With rMS-RPBEl, we obtain for TaCu3 [P-6m2] a density of states within about 0.2 eV of the Fermi level of 0.513 states/eV per atom and a mean Fermi velocity of 5.535 10⁵ m/s.
Calculations on V4GaC2As [P-6m2] with SOGGA yield a density of states within about 0.2 eV of the Fermi level of 0.544 states/eV per atom.
With DFT-LDA, we obtain for B5N4Sb [Imm2] a density of states within about 0.2 eV of the Fermi level of 0.182 states/eV per atom.
Calculations on V6Pd2CuAu [Amm2] (-3% uniaxial strain along [001]) with vdW-DF3-opt2 yield a density of states within about 0.2 eV of the Fermi level of 0.867 states/eV per atom, an energy relative to the unstrained cell of 3.123 meV/atom and a uniaxial stress, positive in tension of -2.618 GPa.